ordered Hf$_{0.5}$Zr$_{0.5}$O$_2$ (Pc), ($\mathrm{La_{Hf}}$ + $\mathrm{H_{i}}$) complex, C1-symmetric defect in the -2 charge state, polar orthorhombic host with alternating hafnium and zirconium (001) planes by RPBE at r2SCAN's lattice -> H–Zr bond length at the defect 2.013 Å